| compound | system | theory | remark | H binding energy relative to interstitial H 5.8 Å into a-InGaZn4O7, positive if bound, E_F at the VBM of a-InGaZn4O7 [eV] | E_b(H) referenced to H interstitial 5.8 Å inside a-InGaZn4O7, bound > 0, E_F = E_C of a-InGaZn4O7 [eV] |
|---|---|---|---|---|---|
| substitutional aluminum (Al_Zn) with additional hydrogen near the a-HfO2/a-InGaZn4O7 heterointerface | 0.1 Å from interface 1 on the amorphous InGaZn4O7 side | DFT-r2SCAN | one site in one model; not checked against measurements | 0.48 | 0.48 |